Computed values

amorphous In-Ga-Zn oxide (In:Ga:Zn = 1:1:4), O atom (bonded to 1 In, 1 Ga and 2 Zn; 2.93 Å from the defect) at an O vacancy (charge +2; the missing O was bonded to 1 In, 1 Ga and 2 Zn; nearest metals Zn at 2.6 Å, In at 2.6 Å, Ga at 2.7 Å, Zn at 2.8 Å and Ga at 3.2 Å) by DFT (r2SCAN) (remark: not checked against measurements; a learned potential made the glass; without the cell's charged background, about 0.2 eV higher per unit of positive charge; with the core hole its sign may differ) → initial-state O 1s binding-energy shift (relative to its element's mean in the defect-free film) 0.30 eV, initial-state O 1s binding-energy shift (relative to the same atom without the defect) 0.00 eV
amorphous In-Zn-O with In:Zn = 1:2, O vacancy holding two H (charge +2) by DFT (r2SCAN) (remark: not checked against measurements; a learned potential made the glass; without the cell's charged background, about 0.2 eV higher per unit of positive charge; with the core hole its sign may differ) → initial-state O 1s binding-energy shift (averaged over the O other than a hydroxyl's within 4 Å of the defect, relative to the same atoms without it, mean over 7 sites) 0.14 eV, initial-state O 1s binding-energy shift (averaged over the O other than a hydroxyl's within 4 Å of the defect, relative to the same atoms without it, lowest of 7 sites) 0.09 eV, initial-state O 1s binding-energy shift (averaged over the O other than a hydroxyl's within 4 Å of the defect, relative to the same atoms without it, highest of 7 sites) 0.18 eV
amorphous Ga-Zn-O with Ga:Zn = 1:5, O atom (bonded to 2 Ga and 1 Zn; 2.96 Å from the defect) at an O vacancy holding two H (charge +2; as one H on metal and a hydroxyl; the missing O was bonded to 2 Ga and 1 Zn; nearest metals Ga at 1.7 Å, Zn at 2.0 Å, Ga at 2.9 Å, Zn at 3.0 Å and Ga at 3.3 Å) by DFT (r2SCAN) (remark: not checked against measurements; a learned potential made the glass; without the cell's charged background, about 0.2 eV higher per unit of positive charge; with the core hole its sign may differ) → initial-state O 1s binding-energy shift (relative to its element's mean in the defect-free film) 0.66 eV, initial-state O 1s binding-energy shift (relative to the same atom without the defect) 0.34 eV
amorphous In-Zn oxide (In:Zn = 5:1), O atom (bonded to 2 In and 2 Zn; 2.95 Å from the defect) at an O vacancy (charge +2; the missing O was bonded to 2 In and 1 Zn; nearest metals Zn at 2.3 Å, In at 2.3 Å, In at 2.5 Å, Zn at 3.0 Å and Zn at 3.1 Å) by DFT (r2SCAN) (remark: not checked against measurements; a learned potential made the glass; without the cell's charged background, about 0.2 eV higher per unit of positive charge; with the core hole its sign may differ) → initial-state O 1s binding-energy shift (relative to its element's mean in the defect-free film) 0.04 eV, initial-state O 1s binding-energy shift (relative to the same atom without the defect) 0.17 eV
amorphous In-Ga-O with In:Ga = 2:1, O atom (bonded to 2 In and 1 Ga; 3.97 Å from the defect) at an O vacancy (charge 0; the missing O was bonded to 4 In; nearest metals In at 1.8 Å, In at 2.1 Å, In at 2.3 Å, In at 2.7 Å and Ga at 3.7 Å) by DFT (r2SCAN) (remark: not checked against measurements; a learned potential made the glass; with the core hole its sign may differ) → initial-state O 1s binding-energy shift (relative to its element's mean in the defect-free film) -0.50 eV, initial-state O 1s binding-energy shift (relative to the same atom without the defect) -0.04 eV
Ga2O3 in the amorphous state, O atom (bonded to 3 Ga; 3.17 Å from the defect) at an O vacancy holding two H (charge +2; as one H on metal and a hydroxyl; the missing O was bonded to 3 Ga; nearest metals Ga at 1.8 Å, Ga at 1.8 Å, Ga at 2.3 Å, Ga at 2.9 Å and Ga at 3.3 Å) by DFT (r2SCAN) (remark: not checked against measurements; a learned potential made the glass; without the cell's charged background, about 0.2 eV higher per unit of positive charge; with the core hole its sign may differ) → initial-state O 1s binding-energy shift (relative to its element's mean in the defect-free film) -0.19 eV, initial-state O 1s binding-energy shift (relative to the same atom without the defect) 0.29 eV
amorphous In-Zn-O with In:Zn = 1:1, O atom (neighbours In at 2.02 Å (which has 5 O), In at 2.05 Å (5 O), Zn at 2.09 Å (5 O), Zn at 2.33 Å (5 O); 2.54 Å from the defect) at an O vacancy (charge +2; the missing O was bonded to 3 In and 1 Zn; nearest metals Zn at 1.8 Å, In at 2.5 Å, In at 2.7 Å, In at 2.7 Å and Zn at 3.0 Å) by DFT (r2SCAN) (remark: not checked against measurements; a learned potential made the glass; includes a lasting rearrangement of the glass; without the cell's charged background, about 0.2 eV higher per unit of positive charge; with the core hole its sign may differ) → initial-state O 1s binding-energy shift (relative to its element's mean in the defect-free film) -0.54 eV, initial-state O 1s binding-energy shift (relative to the same atom without the defect) -0.63 eV
amorphous Ga-Zn-O with Ga:Zn = 1:2, O atom (bonded to 1 Ga and 2 Zn; to 2 Ga and 2 Zn without the defect; 2.01 Å from the defect) at an O vacancy (charge +2; the missing O was bonded to 3 Zn; nearest metals Zn at 2.1 Å, Zn at 2.7 Å, Zn at 2.7 Å, Ga at 3.2 Å and Zn at 3.3 Å) by DFT (r2SCAN) (remark: not checked against measurements; a learned potential made the glass; includes a lasting rearrangement of the glass; without the cell's charged background, about 0.2 eV higher per unit of positive charge; with the core hole its sign may differ) → initial-state O 1s binding-energy shift (relative to its element's mean in the defect-free film) 0.12 eV, initial-state O 1s binding-energy shift (relative to the same atom without the defect) 0.17 eV
amorphous In-Zn oxide (In:Zn = 1:3), O atom (bonded to 2 In and 2 Zn; 3.72 Å from the defect) at interstitial H (charge -1; as H on metal; nearest metals Zn at 1.6 Å, Zn at 1.7 Å, Zn at 2.0 Å, Zn at 2.6 Å and Zn at 3.4 Å) by DFT (r2SCAN) (remark: not checked against measurements; a learned potential made the glass; usually not the lowest form at this charge; without the cell's charged background, about 0.2 eV higher per unit of positive charge; with the core hole its sign may differ) → initial-state O 1s binding-energy shift (relative to its element's mean in the defect-free film) 0.02 eV, initial-state O 1s binding-energy shift (relative to the same atom without the defect) -0.03 eV
amorphous InGaZnO_x (In/Ga/Zn molar ratio 4/1/1), O atom (bonded to 2 In and 1 Ga; 2.54 Å from the defect) at an O vacancy holding one H (charge -1; as H on metal; the missing O was bonded to 2 In, 1 Ga and 1 Zn; nearest metals In at 1.7 Å, Ga at 1.8 Å, Zn at 2.3 Å, In at 2.5 Å and Zn at 3.8 Å) by DFT (r2SCAN) (remark: not checked against measurements; a learned potential made the glass; metals trap two of the electrons, and in HSE06 such forms are almost never as stable as charge +1; without the cell's charged background, about 0.2 eV higher per unit of positive charge; with the core hole its sign may differ) → initial-state O 1s binding-energy shift (relative to its element's mean in the defect-free film) -0.10 eV, initial-state O 1s binding-energy shift (relative to the same atom without the defect) 0.07 eV
amorphous InGaZnO_x (In/Ga/Zn molar ratio 10/1/1), O atom (bonded to 2 In and 1 Ga; 3.17 Å from the defect) at an O vacancy (charge 0; the missing O was bonded to 2 In, 1 Ga and 1 Zn; nearest metals In at 1.4 Å, Ga at 1.7 Å, In at 2.5 Å, Zn at 2.6 Å and In at 3.5 Å) by DFT (r2SCAN) (remark: not checked against measurements; a learned potential made the glass; with the core hole its sign may differ) → initial-state O 1s binding-energy shift (relative to its element's mean in the defect-free film) -0.18 eV, initial-state O 1s binding-energy shift (relative to the same atom without the defect) -0.10 eV
amorphous InGaZnO_x (In/Ga/Zn molar ratio 3/2/1), O atom (bonded to 1 In, 1 Ga and 1 Zn; 3.90 Å from the defect) at interstitial H (charge +1; as a hydroxyl; nearest metals In at 2.4 Å, In at 2.6 Å, Ga at 3.0 Å, In at 3.1 Å and In at 3.3 Å) by DFT (r2SCAN) (remark: not checked against measurements; a learned potential made the glass; without the cell's charged background, about 0.2 eV higher per unit of positive charge; with the core hole its sign may differ) → initial-state O 1s binding-energy shift (relative to its element's mean in the defect-free film) 0.46 eV, initial-state O 1s binding-energy shift (relative to the same atom without the defect) 0.17 eV
amorphous In-Ga-O with In:Ga = 1:2, O atom (neighbours In at 2.05 Å (which has 6 O), In at 2.19 Å (5 O), In at 2.21 Å (6 O); 3.93 Å from the defect) at an O vacancy holding one H (charge -1; as H on metal; the missing O was bonded to 1 In and 2 Ga; nearest metals Ga at 1.7 Å, Ga at 1.9 Å, In at 2.2 Å, In at 3.2 Å and Ga at 3.5 Å) by DFT (r2SCAN) (remark: not checked against measurements; a learned potential made the glass; the structure isn't a minimum in HSE06; metals trap two of the electrons, and in HSE06 such forms are almost never as stable as charge +1; without the cell's charged background, about 0.2 eV higher per unit of positive charge; with the core hole its sign may differ) → initial-state O 1s binding-energy shift (relative to its element's mean in the defect-free film) -0.66 eV, initial-state O 1s binding-energy shift (relative to the same atom without the defect) -0.67 eV
amorphous In-Ga-O with In:Ga = 3:1, O atom (bonded to 3 In; 3.60 Å from the defect) at interstitial H (charge +1; as a hydroxyl; nearest metals Ga at 2.4 Å, In at 2.6 Å, In at 2.7 Å, In at 2.8 Å and In at 3.1 Å) by DFT (r2SCAN) (remark: not checked against measurements; a learned potential made the glass; without the cell's charged background, about 0.2 eV higher per unit of positive charge; with the core hole its sign may differ) → initial-state O 1s binding-energy shift (relative to its element's mean in the defect-free film) -0.64 eV, initial-state O 1s binding-energy shift (relative to the same atom without the defect) 0.04 eV
amorphous InGaZnO_x (In/Ga/Zn molar ratio 1/4/1), O atom (bonded to 1 In and 2 Ga; 3.86 Å from the defect) at an O vacancy (charge +2; the missing O was bonded to 3 Ga; nearest metals Ga at 2.4 Å, Ga at 2.8 Å, Ga at 2.9 Å, Ga at 3.2 Å and Ga at 3.3 Å) by DFT (r2SCAN) (remark: not checked against measurements; a learned potential made the glass; includes a lasting rearrangement of the glass; without the cell's charged background, about 0.2 eV higher per unit of positive charge; with the core hole its sign may differ) → initial-state O 1s binding-energy shift (relative to its element's mean in the defect-free film) -0.19 eV, initial-state O 1s binding-energy shift (relative to the same atom without the defect) 0.06 eV
amorphous InGaZnO_x (In/Ga/Zn molar ratio 1/2/1), O atom (bonded to 1 In and 2 Ga; 2.73 Å from the defect) at interstitial H (charge -1; as H on metal; nearest metals Zn at 1.6 Å, Ga at 1.8 Å, Ga at 2.6 Å, Ga at 3.2 Å and In at 3.2 Å) by DFT (r2SCAN) (remark: not checked against measurements; a learned potential made the glass; usually not the lowest form at this charge; includes a lasting rearrangement of the glass; without the cell's charged background, about 0.2 eV higher per unit of positive charge; with the core hole its sign may differ) → initial-state O 1s binding-energy shift (relative to its element's mean in the defect-free film) 0.01 eV, initial-state O 1s binding-energy shift (relative to the same atom without the defect) 0.09 eV
amorphous In-Ga-Zn oxide (In:Ga:Zn = 5:1:3), O atom (bonded to 1 Ga and 2 Zn; 3.92 Å from the defect) at interstitial H (charge -1; as a hydroxyl; nearest metals Zn at 2.6 Å, Zn at 2.6 Å, In at 2.6 Å, In at 2.6 Å and Ga at 2.7 Å) by DFT (r2SCAN) (remark: not checked against measurements; a learned potential made the glass; metals trap two of the electrons, and in HSE06 such forms are almost never as stable as charge +1; includes a lasting rearrangement of the glass; without the cell's charged background, about 0.2 eV higher per unit of positive charge; with the core hole its sign may differ) → initial-state O 1s binding-energy shift (relative to its element's mean in the defect-free film) -0.55 eV, initial-state O 1s binding-energy shift (relative to the same atom without the defect) -0.03 eV
In2O3 in the amorphous state, O atom (bonded to 4 In; 4.00 Å from the defect) at interstitial H (charge -1; as a hydroxyl; nearest metals In at 2.5 Å, In at 2.7 Å, In at 2.9 Å, In at 2.9 Å and In at 3.1 Å) by DFT (r2SCAN) (remark: not checked against measurements; a learned potential made the glass; the structure isn't a minimum in HSE06; it may ionize in a larger cell; metals trap two of the electrons, and in HSE06 such forms are almost never as stable as charge +1; without the cell's charged background, about 0.2 eV higher per unit of positive charge; with the core hole its sign may differ) → initial-state O 1s binding-energy shift (relative to its element's mean in the defect-free film) 0.31 eV, initial-state O 1s binding-energy shift (relative to the same atom without the defect) 0.08 eV
amorphous In-Ga-O with In:Ga = 1:1, O atom (bonded to 2 In and 2 Ga; 3.74 Å from the defect) at an O vacancy (charge 0; the missing O was bonded to 3 In and 1 Ga; nearest metals Ga at 1.6 Å, In at 2.1 Å, In at 2.6 Å, In at 2.6 Å and Ga at 3.6 Å) by DFT (r2SCAN) (remark: not checked against measurements; a learned potential made the glass; with the core hole its sign may differ) → initial-state O 1s binding-energy shift (relative to its element's mean in the defect-free film) 0.64 eV, initial-state O 1s binding-energy shift (relative to the same atom without the defect) 0.07 eV
amorphous InGaZnO_x (In/Ga/Zn molar ratio 3/1/2), O atom (bonded to 3 In and 1 Zn; 3.99 Å from the defect) at an O vacancy holding two H (charge +2; as one H on metal and a hydroxyl; the missing O was bonded to 1 In and 2 Zn; nearest metals Zn at 1.9 Å, Zn at 2.0 Å, In at 2.1 Å, In at 3.3 Å and Ga at 3.4 Å) by DFT (r2SCAN) (remark: not checked against measurements; a learned potential made the glass; without the cell's charged background, about 0.2 eV higher per unit of positive charge; with the core hole its sign may differ) → initial-state O 1s binding-energy shift (relative to its element's mean in the defect-free film) 0.25 eV, initial-state O 1s binding-energy shift (relative to the same atom without the defect) 0.37 eV
underdense amorphous InGaZnO4 of density 5.24 g/cm³, O atom (bonded to 1 In and 2 Ga; 2.61 Å from the defect) at an O vacancy with one H 3.1 Å away (charge -1; as H on metal; the missing O was bonded to 1 In, 2 Ga and 1 Zn; the metals nearest to the vacant site are Zn at 1.6 Å, In at 2.0 Å, Ga at 2.3 Å, In at 3.2 Å and Ga at 3.4 Å) by DFT (r2SCAN) (remark: not checked against measurements; a learned potential made the glass; it may ionize in a larger cell; metals trap two of the electrons, and in HSE06 such forms are almost never as stable as charge +1; without the cell's charged background, about 0.2 eV higher per unit of positive charge; with the core hole its sign may differ) → initial-state O 1s binding-energy shift (relative to its element's mean in the defect-free film) 0.19 eV, initial-state O 1s binding-energy shift (relative to the same atom without the defect) 0.23 eV
amorphous In-Ga-Zn oxide (In:Ga:Zn = 5:1:6), O atom (neighbours Ga at 1.87 Å (which has 4 O), Zn at 2.01 Å (4 O), Zn at 2.01 Å (3 O), Zn at 2.02 Å (4 O); 2.73 Å from the defect) at interstitial H (charge -1; as H on metal; nearest metals Zn at 1.6 Å, In at 2.6 Å, Zn at 2.7 Å, Ga at 3.1 Å and Zn at 3.1 Å) by DFT (r2SCAN) (remark: not checked against measurements; a learned potential made the glass; usually not the lowest form at this charge; includes a lasting rearrangement of the glass; without the cell's charged background, about 0.2 eV higher per unit of positive charge; with the core hole its sign may differ) → initial-state O 1s binding-energy shift (relative to its element's mean in the defect-free film) 0.51 eV, initial-state O 1s binding-energy shift (relative to the same atom without the defect) 0.59 eV
amorphous Ga-Zn-O with Ga:Zn = 2:1, O atom (bonded to 1 Ga and 2 Zn; 2.90 Å from the defect) at interstitial H (charge -1; as a hydroxyl; nearest metals Ga at 2.5 Å, Zn at 2.5 Å, Zn at 2.5 Å, Zn at 2.6 Å and Ga at 2.7 Å) by DFT (r2SCAN) (remark: not checked against measurements; a learned potential made the glass; metals trap two of the electrons; includes a lasting rearrangement of the glass; without the cell's charged background, about 0.2 eV higher per unit of positive charge; with the core hole its sign may differ) → initial-state O 1s binding-energy shift (relative to its element's mean in the defect-free film) -0.89 eV, initial-state O 1s binding-energy shift (relative to the same atom without the defect) -0.27 eV
amorphous In-Ga-Zn oxide (In:Ga:Zn = 2:3:1), O atom (bonded to 2 In and 1 Ga; 2.71 Å from the defect) at an O vacancy holding two H (charge 0; as two H on metals; the missing O was bonded to 1 In and 2 Ga; nearest metals In at 1.9 Å, Ga at 2.0 Å, Ga at 2.5 Å, Ga at 3.2 Å and Ga at 3.6 Å) by DFT (r2SCAN) (remark: not checked against measurements; a learned potential made the glass; includes a lasting rearrangement of the glass; with the core hole its sign may differ) → initial-state O 1s binding-energy shift (relative to its element's mean in the defect-free film) 0.03 eV, initial-state O 1s binding-energy shift (relative to the same atom without the defect) -0.04 eV